## SrBeSbH(11-20) surface (space group P3m1), 8.4 Å film
HSE results
distance between the top and bottom atomic planes of the slab: 8.271 Å
minimum nearest-neighbour distance: 1.410 Å

## CaZnPH (space group R-3m), (11-20) surface, 4.0 Å film
r²SCAN results
distance between the top and bottom atomic planes of the slab: 2.170 Å
minimum nearest-neighbour distance: 1.657 Å